Calculations on vanadium at a substitutional site in Si (Ia-3) (site fraction 1/64) with MACE-MPA-0 (machine-learned potential) yield a substitutional energy of 1.26 eV.
With PBEsol, we obtain for Cu substituting for Ni in Rh7Ni (Fm-3m) (1 in 4) a substitutional energy of 0.15 eV.
With MACE-MPA-0+D3(BJ) (machine-learned potential), we obtain for a Ge substitutional on As in Ga3CuAs2Se2 (P-4m2) (site fraction 1/8) a substitutional energy of 0.81 eV.
With r2SCAN, we obtain for a Sb substitutional on As in In3AsSSe2 (Pmn21) (site fraction 1/4) a substitutional energy of 0.58 eV.
With r2SCAN+rVV10, we obtain for Cu substituting for Zn (site 1 of 2) in MgCd3Zn2O6 (Pm) (1 in 4) (remark: doubtful: it includes the strain energy of another functional's geometry) a substitutional energy of 2.49 eV.
Calculations on a Sn substitutional on In (site 1 of 6) in In3N2As (P3m1) (site fraction 1/18) with LDA (remark: doubtful: it includes the strain energy of another functional's geometry) yield a substitutional energy of 0.29 eV.
With r2SCAN, we obtain for Al substituting for Pb (next to 5 S and 1 Se) in Pb3S2Se (P4/mmm) (1 in 12) (remark: doubtful) a substitutional energy of -0.26 eV.
Calculations on an Au substitutional on Co in AlCoMn2 (F-43m) (site fraction 1/8) with TM (remark: doubtful: it includes the strain energy of another functional's geometry) yield a substitutional energy of 0.63 eV.
With PET-OMat-S+D3(BJ) (machine-learned potential), we obtain for a La substitutional on Hf in HfCl2Br2 (P2/c) (site fraction 1/6) a substitutional energy of -0.27 eV.
Calculations on Cu substituting for Ge in GeS2 (I-42d) (1 in 10) with SevenNet-l3i5 (machine-learned potential) yield a substitutional energy of 2.72 eV.
Calculations on a Ba substitutional on Gd (18-fold site) in Ni12Gd2As7 (P-6) (site fraction 1/4) with r2SCAN yield a substitutional energy of 2.08 eV.
With BEEF-vdW, we obtain for a Rb substitutional on Ba (12-fold site) in Nb2SrBa3O9 (P-3m1) (site fraction 1/9) (remark: doubtful: it includes the strain energy of another functional's geometry) a substitutional energy of 4.50 eV.